Simulation summary

A surface Al atom (bonded to 3 O, and to Cl of the adsorbate; 0.5 Å above the adsorbate-free surface's top heavy atom) beside reacted Cl2 (split into Cl (on O) and Cl (on Al)) on clean (0001) face of Al2O3 in the alpha phase (surface coverage 0.73 nm⁻²) was studied in r2SCAN on r2SCAN+rVV10 geometries (remark: other products may be lower), where its Q_Bader of Al (ground state) equals 2.47 e and its Bader charge of Al with the core hole (hole charge included) equals 2.90 e.

A surface Al atom (bonded to 3 N, and to Cl of the adsorbate; 0.1 Å below the adsorbate-free surface's top heavy atom) beside reacted BCl3 (split into BCl2 (on Al and N) and Cl (on Al)) on bare AlN(10-10) (coverage 1.08 per nm²) was studied in r2SCAN on r2SCAN+rVV10 geometries (remark: other products may be lower), where its Q_Bader of Al (ground state) equals 2.39 e and its Bader charge of Al with the core hole (hole charge included) equals 2.56 e.